DFT results

Within DFT-r2SCAN, Sc<sub>2</sub>RhGa<sub>3</sub> (P6<sub>3</sub>/mmc) is found to have a permittivity at 633 nm (ε1) of 4.7 and a permittivity at 633 nm (ε2) of 22.
Within DFT-r2SCAN, YSc<sub>2</sub>Ru (P4/mmm) is found to have a permittivity at 633 nm (ε1) of 0.47 and a permittivity at 633 nm (ε2) of 16.
CaRh<sub>2</sub>B<sub>2</sub>N (I4/mmm) was studied in DFT-r2SCAN, where its permittivity at 633 nm (ε1) equals -0.58 and its permittivity at 633 nm (ε2) equals 17.
Y2CuAu (Amm2) was studied in DFT-r2SCAN, where its permittivity at 633 nm (ε1) equals -9.8 and its permittivity at 633 nm (ε2) equals 12.
Within DFT-r2SCAN, ZrPdAu<sub>4</sub> (C2/m) is found to have a permittivity at 633 nm (ε1) of 2.8 and a permittivity at 633 nm (ε2) of 20.
TaVRh (P4mm) was studied in DFT-r2SCAN, where its permittivity at 633 nm (ε1) equals -2.8 and its permittivity at 633 nm (ε2) equals 31.
Within DFT-r2SCAN, Sc<sub>5</sub>TaC<sub>4</sub> (C2/m) is found to have a permittivity at 633 nm (ε1) of -1.2 and a permittivity at 633 nm (ε2) of 15.
Within DFT-r2SCAN, La2YSi2 (P4/mbm) is found to have a permittivity at 633 nm (ε1) of 4.3 and a permittivity at 633 nm (ε2) of 20.
RuPdZnGa (Pmmm) was studied in DFT-r2SCAN, where its permittivity at 633 nm (ε1) equals 1.0 and its permittivity at 633 nm (ε2) equals 19.
Within DFT-r2SCAN, NbRhZn<sub>2</sub> (F-43m) is found to have a permittivity at 633 nm (ε1) of -5.6 and a permittivity at 633 nm (ε2) of 62.
Within DFT-r2SCAN, Nb<sub>2</sub>S (C2/m) is found to have a permittivity at 633 nm (ε1) of 0.61 and a permittivity at 633 nm (ε2) of 22.
Ti<sub>6</sub>PtC<sub>4</sub> (Cmcm) was studied in DFT-r2SCAN, where its permittivity at 633 nm (ε1) equals 5.3 and its permittivity at 633 nm (ε2) equals 15.
Within DFT-r2SCAN, La<sub>2</sub>RhAuZn (P2<sub>1</sub>/m) is found to have a permittivity at 633 nm (ε1) of -1.7 and a permittivity at 633 nm (ε2) of 15.
Within DFT-r2SCAN, Ta<sub>4</sub>NiIr (I422) is found to have a permittivity at 633 nm (ε1) of 1.5 and a permittivity at 633 nm (ε2) of 27.
Ba<sub>2</sub>IrAuC (P4/mmm) was studied in DFT-r2SCAN, where its permittivity at 633 nm (ε1) equals -0.36 and its permittivity at 633 nm (ε2) equals 11.
Within DFT-r2SCAN, RhCuAuZn (Pmmm) is found to have a permittivity at 633 nm (ε1) of -3.6 and a permittivity at 633 nm (ε2) of 19.